Computed values

| formula | system | functional | result |
|---|---|---|---|
| second transition structure in the reaction where HF cleaves the Si–N bond of Si(NH2)2(OH)–N(SiH3)2 (a molecular model of silicon nitride) in water | 3 further explicit waters, etchant at 1 mol/L, associative path; at this point: H transfer | B3LYP-D4/C-PCM | Si-N bond distance (bond to the leaving group) 1.754 Å; modulus of the imaginary frequency ωi 1006 cm⁻¹ |
| the sixth transition state in the aqueous cleavage of the Si-N bond of Si(NH2)F2-N(SiH3)2 (a cluster model of silicon nitride) by H3PO4 | 3 further explicit waters, etchant at 1 mol/L, associative path; at this point: Si-N breaks | B3LYP-D4/C-PCM | Si-N bond distance (bond to the leaving group) 2.572 Å; modulus of the imaginary frequency ωi 103 cm⁻¹ |
| second intermediate in the aqueous cleavage of the Si-N bond of Si(NH2)3-NHSiH3 (a cluster model of silicon nitride) by F⁻ | 3 further explicit waters, etchant at 1 mol/L, associative path; at this point: adduct | B3LYP-D4/C-PCM | Si-N bond distance (bond to the leaving group) 2.051 Å; new Si–F bond length 1.728 Å; angle between the newly formed bond and the leaving-group bond 179 ° |
| the third intermediate in the aqueous cleavage of the Si-N bond of Si(NH2)3-NHSi(NH2)3 (a cluster model of silicon nitride) by HF2⁻ | 3 further explicit waters, etchant at 1 mol/L, associative path; at this point: adduct | B3LYP-D4/C-PCM | Si-N bond distance (bond to the leaving group) 2.047 Å; new Si–F bond length 1.729 Å; angle between the newly formed bond and the leaving-group bond 177 ° |
| the second intermediate in the aqueous cleavage of the Si-N bond of Si(NH2)2F-NHSiH3 (a cluster model of silicon nitride) by HF | 2 further explicit waters, etchant at 1 mol/L, associative path; at this point: adduct | B3LYP-D4/C-PCM | Si-N bond distance (bond to the leaving group) 1.783 Å; new Si–O bond length 1.746 Å; angle between the newly formed bond and the leaving-group bond 92 ° |
| second intermediate (INT2) in Si-N bond cleavage by HF2⁻(aq) in silicon nitride represented by the cluster SiF3-NH2 | 3 further explicit waters, etchant at 1 mol/L, associative path; at this point: adduct | B3LYP-D4/C-PCM | Si-N bond distance (bond to the leaving group) 1.898 Å |
| first intermediate in the aqueous cleavage of the Si-N bond of Si(OH)2-NH in the ring Si(OH)2NH(SiH2NH)3 (a cluster model of silicon nitride) by water | 3 further explicit waters, in pure water, associative path; at this point: adduct | B3LYP-D4/C-PCM | Si-N bond distance (bond to the leaving group) 1.737 Å |
| second intermediate in the aqueous cleavage of the Si-N bond of Si(OH)2-NH in the ring Si(OH)2NH(SiH2NH)3 (a cluster model of silicon nitride) by HF2⁻ | 3 further explicit waters, etchant at 1 mol/L, associative path; at this point: adduct | B3LYP-D4/C-PCM | Si-N bond distance (bond to the leaving group) 1.717 Å; new Si–F bond length 1.739 Å; angle between the newly formed bond and the leaving-group bond 92 ° |
| transition state of the gas-phase reaction Si(CH3)2(N(CH3)2)2 + Si(NH2)4 → Si(CH3)2(NH2)(N(CH3)2) + Si(NH2)3(N(CH3)2) | singlet path, step 1 of 2; second reactant: a molecular model of an amino group; surface modeled: silicon nitride | ωB97X-D3(BJ) | Si–N distance for the longer bond formed in the reaction 2.67 Å; Mayer bond order (MBO) of the longer Si–N bond made in the reaction 0.11 |
| fifth transition state in the aqueous cleavage of the Si-N bond of Si(OH)3-N(SiH3)2 (a cluster model of silicon nitride) by HF with H3PO4 | 3 further explicit waters, etchant at 1 mol/L, its parts already together, associative path; at this point: Si-N breaks | B3LYP-D4/C-PCM | Si-N bond distance (bond to the leaving group) 2.367 Å; modulus of the imaginary frequency ωi 203 cm⁻¹ |
| gas-phase protolysis Si(CH3)3(N(CH3)2) + HCl → SiCl(CH3)3 + HN(CH3)2 | - | ωB97X-D3(BJ) | distance between the Si and N atoms of the reacting bond in the first reactant 1.74 Å; BO_Mayer(Si–N) of the reacting bond in reactant 1 1.07; Hirshfeld charge q_Si in reactant 1 0.41 e; length of the reacting H–Cl bond in the second reactant 1.28 Å; Mayer bond index for the H-Cl bond that reacts in the second reactant 0.99 |
| fourth transition state in the aqueous cleavage of the Si-N bond of Si(CH3)(NH2)2-NHSiH3 (a cluster model of SiCN) by H3PO4 | 3 further explicit waters, etchant at 1 mol/L, associative path; at this point: 2 H transfers | B3LYP-D4/C-PCM | Si-N bond distance (bond to the leaving group) 2.023 Å; modulus of the imaginary frequency ωi 861 cm⁻¹ |
| transition state of the gas-phase reaction Si(CH3)3(N(CH3)2) + Si(OCH3)(OSiH3)3 → Si(CH3)3(OCH3) + Si(OSiH3)3(N(CH3)2) | singlet path; second reactant: a molecular model of a methoxy group; surface modeled: silica | ωB97X-D3(BJ) | length of the forming Si–N bond 1.83 Å; Mayer bond order between the bond-forming Si and N atoms 0.81 |
| the first transition state in the aqueous cleavage of the Si-N bond of Si(NH2)3-NHSiF3 (a cluster model of silicon nitride) by OH⁻ | 3 further explicit waters, etchant at 1 mol/L, associative path; at this point: Si-O forms and H transfer | B3LYP-D4/C-PCM | Si-N bond distance (bond to the leaving group) 1.802 Å; modulus of the imaginary frequency ωi 168 cm⁻¹; length of the forming Si–O bond 2.287 Å; angle between the forming bond and the leaving-group bond 179 ° |
| the third transition state in the aqueous cleavage of the Si-N bond of Si(OH)3-NHSiH3 (a cluster model of silicon nitride) by water (helped by acetic acid) | 3 further explicit waters, etchant at 1 mol/L, associative path; at this point: Si-N breaks | B3LYP-D4/C-PCM | Si-N bond distance (bond to the leaving group) 2.364 Å; modulus of the imaginary frequency ωi 175 cm⁻¹ |
| third intermediate in the aqueous cleavage of the Si-N bond of Si(NH2)2(OH)-NHSiH3 (a cluster model of silicon nitride) by H2F3⁻ | 3 further explicit waters, etchant at 1 mol/L, associative path; at this point: adduct | B3LYP-D4/C-PCM | Si-N bond distance (bond to the leaving group) 1.786 Å |
| first transition state in the aqueous cleavage of the Si-N bond of Si(NHSiH3)2F-NHSiH3 (a cluster model of silicon nitride) by water (helped by NH4⁺) | 3 further explicit waters, etchant at 1 mol/L, associative path; at this point: Si-O forms | B3LYP-D4/C-PCM | Si-N bond distance (bond to the leaving group) 1.711 Å; modulus of the imaginary frequency ωi 42 cm⁻¹; length of the forming Si–O bond 2.575 Å; angle between the forming bond and the leaving-group bond 80 ° |
| gas-phase reaction SiCl(CH3)3 + cyclo[NHSiH2NHSiH2] → Si(CH3)3(cyclo[NSiH2NHSiH2]) + HCl | second reactant: a molecular model of a silazane ring of two Si; surface modeled: silicon nitride | ωB97X-D3(BJ) | r(Si–N) for the bond formed in the first product 1.73 Å; MBO(Si–N) for the new bond in the first product 1.06; Si Hirshfeld charge (reaction site, first product) 0.43 e; newly formed H–Cl bond distance in product 2 1.28 Å; Mayer bond order of the new H-Cl bond in the second product 0.99 |
| gas-phase reaction SiCl(CH3)3 + Si(NH2)(OSiH3)3 → Si(CH3)3(NHSi(OSiH3)3) + HCl | second reactant: a molecular model of an amino group on oxide; surface modeled: silicon oxynitride | ωB97X-D3(BJ) | r(Si–N) for the bond formed in the first product 1.75 Å; MBO(Si–N) for the new bond in the first product 1.01; Si Hirshfeld charge (reaction site, first product) 0.43 e; newly formed H–Cl bond distance in product 2 1.28 Å; Mayer bond order of the new H-Cl bond in the second product 0.99 |
| second transition state in the aqueous cleavage of the Si-N bond of Si(OH)2F-NHSiH3 (a cluster model of silicon nitride) by water | 3 further explicit waters, in pure water, associative path; at this point: H transfer | B3LYP-D4/C-PCM | Si-N bond distance (bond to the leaving group) 1.730 Å; modulus of the imaginary frequency ωi 263 cm⁻¹ |
| the second transition state in the aqueous cleavage of the Si-N bond of Si(NHSiH3)2F-NHSiH3 (a cluster model of silicon nitride) by NH2OH (by its O) | 3 further explicit waters, etchant at 1 mol/L, associative path; at this point: H transfer | B3LYP-D4/C-PCM | Si-N bond distance (bond to the leaving group) 1.728 Å; modulus of the imaginary frequency ωi 267 cm⁻¹ |
| the sixth transition state in the aqueous cleavage of the Si-N bond of Si(NH2)2(OH)-NHSiH3 (a cluster model of silicon nitride) by HF | 3 further explicit waters, etchant at 1 mol/L, associative path; at this point: H transfer | B3LYP-D4/C-PCM | Si-N bond distance (bond to the leaving group) 1.976 Å; modulus of the imaginary frequency ωi 858 cm⁻¹ |
| the second intermediate in the aqueous cleavage of the Si-N bond of Si(NH2)2F-NHSiH3 (a cluster model of silicon nitride) by F⁻ | 6 further explicit waters, etchant at 1 mol/L, associative path; at this point: adduct | B3LYP-D4/C-PCM | Si-N bond distance (bond to the leaving group) 1.774 Å; new Si–O bond length 1.767 Å; angle between the newly formed bond and the leaving-group bond 92 ° |
| intermediate IM1 of aqueous-phase Si–N cleavage by HF in the Si3N4 model cluster Si(NH2)(OH)2-NHSiH3 | 3 further explicit waters, etchant at 1 mol/L, associative path; at this point: adduct | B3LYP-D4/C-PCM | Si-N bond distance (bond to the leaving group) 1.727 Å; new Si–F bond length 1.722 Å; angle between the newly formed bond and the leaving-group bond 91 ° |